Computed values

formula & space group & functional & result \\
\hline
VPd3S & Cc & r²SCAN & largest atomic moment 1.81 μB; magnetisation 0.00 T; size of the spin polarisation at Fermi level 0.00 %; lead of parallel spins over the best other order -42 meV per magnetic atom \\
InPd11Ni4 & I4/mmm, No. 139 & r²SCAN & magnetic moment 0.4 μB/atom \\